Computed values

- hydroxylated α-Al2O3(0001), with 5.1 terminal OH and 5.1 bridging OH per nm², recoil ejection of Al(OH) from the surface, 14.98 eV of recoil energy imparted along the outward normal to the entire Al(OH) moiety, attached via 3 Al–O bonds with its Al lying 2.31 Å beneath the topmost atom, 1.37 nm² simulation cell, 0 K, single run: r2SCAN molecular dynamics greatest force pulling the Al(OH) back 8.20 eV/Å, rise of the Al(OH) at the greatest force 1.01 Å, angle of its flight from the normal (as the Al(OH) comes clear) 17 degrees, kinetic energy of its lateral motion (as the Al(OH) comes clear) 0.06 eV, kinetic energy of its rotation and vibration (as the Al(OH) comes clear) 0.14 eV, kinetic energy of the slab (as the Al(OH) comes clear) 2.10 eV